Formula, System, Theory, ¹⁷O Fermi contact term [MHz], ¹⁷O anisotropic hfi parameter (A∥ − a)/2 [MHz], e²qQ/h for ¹⁷O [MHz], Integrated spin magnetization in the atom's Voronoi volume [electrons]
corundum (aluminium oxide), "Hg_Al, charge +1, spin 1, about C3 symmetry, nucleus: O with 3 Al at 1.84 to 1.97 Å and 1 Hg at 2.06 Å, 2.06 Å from the atom with the most spin, mean of 3 alike", DD-PBE0 on HSE06 geometries, -20.1, -20.0, -5.92, 0.216
monoclinic zirconium oxide, "Mo_Zr, charge 0, spin 1, about C1 symmetry, nucleus: O with 3 Zr at 2.17 to 2.27 Å, 1 Mo at 2.20 Å and 1 O at 2.50 Å, 2.2 Å from the atom with the most spin", PBEsol on HSE06 geometries, 1.12, 1.84, -1.86, 0.027